Computed values

r2SCAN on r2SCAN+rVV10 geometries gives one Ne atom in a-SiO2 with OH:Si = 1:6 (Si36O75H6 cell) (at the migration bottleneck of one model cell, inside a ring containing 7 Si and 7 O, centre 2.01 Å from the nearest atom of the guest-free glass, minimum guest–host distance 2.16 Å (Ne–H)) (remark: not checked against measurements; the glass is a bond-switching model) an activation energy of permeability (peak of the lowest-barrier path across the glass, gas-phase reference) of 0.59 eV and a diffusion barrier (highest point on the lowest-barrier path through the glass, relative to the lowest-energy site) of 0.66 eV.